compound; space group; system; method; result
MgO; -; thin film exposing the (110) face, t ≈ 7 Å, outermost Mg atoms replaced with Zn; GGA-PBEsol; "mean distance to the nearest neighbour 2.054 Å; height between the outermost atoms 5.858 Å; distance from a replaced site to the nearest atom of the rest of the film 2.060 Å"
trigonal TiSiC2; P3m1; (11-20)-oriented surface, 6.4 Å thick layer; GGA-PBE; "mean distance to the nearest neighbour 1.890 Å; distance between the film's outermost nuclei 5.061 Å; shortest distance between two atoms 1.794 Å"
InGaAs2; Cm; (010) surface, 8.4 Å film; GGA-PBE; "mean distance to the nearest neighbour 2.531 Å; distance between the film's outermost nuclei 7.008 Å; shortest distance between two atoms 2.468 Å"
AuInSn2; P4/mmm; (110) surface, 4.8 Å film; GGA-PBEsol; "mean distance to the nearest neighbour 2.994 Å; distance between the film's outermost nuclei 2.550 Å; shortest distance between two atoms 2.879 Å"
InBi; F-43m; (110) surface, 7.3 Å film; GGA-PBE; "mean distance to the nearest neighbour 2.959 Å; distance between the film's outermost nuclei 5.388 Å; shortest distance between two atoms 2.954 Å"
orthorhombic Cs2S3; Cmc21; (100)-oriented surface, 7.6 Å thick layer; r2SCAN meta-GGA; "mean distance to the nearest neighbour 2.616 Å; distance between the film's outermost nuclei 6.910 Å; shortest distance between two atoms 2.058 Å"
monoclinic InGaN2; Cm; (010)-oriented surface, 8.4 Å thick layer; GGA-PBEsol; "mean distance to the nearest neighbour 1.960 Å; distance between the film's outermost nuclei 7.038 Å; shortest distance between two atoms 1.849 Å"
hexagonal HfTaN2; P-6m2; (11-20)-oriented surface, 4.6 Å thick layer; GGA-PBE; "mean distance to the nearest neighbour 2.046 Å; distance between the film's outermost nuclei 2.971 Å; shortest distance between two atoms 1.983 Å"